PET-MAD-S 1.6 (machine-learned potential) gives ZrZn2Ge (P4/mmm, tetragonal) a bulk elastic modulus of 106 GPa. vdW-DF-cx predicts that YAu4 (I4/mmm) has an average volume per atom of 20.0 Å3/atom.